First-principles data

With an optimally tuned hybrid (PBE-based, with a spin-orbit correction), we obtain for scheelite strontium tungstate (space group I41/a) a calculated E_g^dir − E_g (optimally tuned hybrid) of 0.00 eV.
With r²SCAN, we obtain for Sr3V4O12 (space group P4/mmm) a mean atomic volume of 11.6 Å^3/atom.
With HSE06, we obtain for La2Hg2O2Te3 (space group I-4m2) a calculated VBM–CBM gap of 1.33 eV.
Calculations on LaTc3Si2 (space group P6/mmm) with r²SCAN yield a mean atomic volume of 17.3 Å^3/atom.
Calculations on KTiF3 (space group R-3c) with r2SCAN+U yield a ΔE_f of -3.21 eV per atom.
With r2SCAN+rVV10, we obtain for KTi3Cl6 (space group P-31m) a mean atomic volume of 24.4 Å^3/atom.
With r2SCAN+rVV10, we obtain for BGGSe (BaGa2GeSe6) (space group P1) (nonmagnetic calculation) a calculated density of 5.13 g/cm³ and a cohesive energy of the solid of 3.83 eV per atom. Measurements on BaGa2GeSe6 (trigonal, R3) find a density of 5.201 g/cm³ (calculated from lattice parameters, X-ray).
With r²SCAN, we obtain for lead carbonate (PbCO3) (space group P213) a calculated density of 6.25 g/cm³, a decomposition energy ΔE_d (compound minus competing phases) of 54 meV atom⁻¹ and a cohesive energy of the solid of 5.23 eV per atom. Experiment gives PbCO3 (Pnma) a cohesive energy of 2358.3 kJ/mol (298 K). Experiment gives PbCO3 (cerussite, Pnma) a density of 6.6 g/cm³ (specific gravity).